Calculated properties

NbMg3N3F (No. 160) | r²SCAN | average volume per atom 10.9 Å^3/atom
Sn3Ag3Ge2P6 (No. 217) | HSEsol | calculated Eg^dir 1.34 eV | calculated band gap in the presence of spin-orbit coupling 1.32 eV | volumetric mass density 5.57 g/cm³ | signed distance to the hull of all other phases (positive above) 67 meV/atom
MoOF4 (No. 85) | G₀W₀@r2SCAN (with r2SCAN's spin-orbit coupling added) | calculated minimum direct band gap (G0W0+SOC) 7.30 eV | calculated difference between the direct and fundamental band gaps (G0W0+SOC) 0.00 eV
Ba2PN3 (No. 64) | r2SCAN+rVV10 | shear modulus of elasticity 42 GPa | Young's modulus 109 GPa
CrNdOSe2 (No. 12) | HSE (remark: 4f levels left out) | calculated Eg^dir 1.07 eV
Nb2Zr3Si3O (No. 193) | r²SCAN | formation enthalpy -1.38 eV atom⁻¹
TiLaAsO6 (No. 182), temperature: 300 | r2SCAN+U | r2SCAN+U Boltzmann-transport lattice thermal conductivity κl along the highest-κ direction at room temperature 8.00 W m-1 K-1 | average κL at room temperature without isotope scattering (r2SCAN+U, phonon BTE) 7.83 W m-1 K-1 | four-phonon contribution to the total scattering rate of heat-carrying phonons at room temperature (BTE, r2SCAN+U) 3.4 % | r2SCAN+U BTE phonon MFP at 50% thermal conductivity accumulation at room temperature 29.0 nm | r2SCAN+U phonon thermal conductivity in the a direction at room temperature from Boltzmann transport theory 8.00 W m-1 K-1 | b-axis lattice thermal conductivity κl at room temperature from Boltzmann transport theory at the r²SCAN+U level 8.00 W m-1 K-1
(10-11) CrSi12As6 surface (No. 148) | r²SCAN | WF 4.71 eV